First-principles data

DFT-PBEsol gives a (100)-oriented orthorhombic CuNi$_{2}$Sn surface (Ama2) (film thickness 6.4 Å) an electron work function of 4.75 eV.